Simulation summary

monoclinic RbAuSeS2 (space group C2/c, monoclinic), (110) surface plane, film thickness 10.9 Å by WC (remark: doubtful: it includes the strain energy of another functional's geometry) => surface energy γ 0.1 J/m2
U2Ni2Sn (space group P4/mbm), (100) surface, 13.3 Å film by DFT-PBEsol => surface energy γ 1.8 J/m2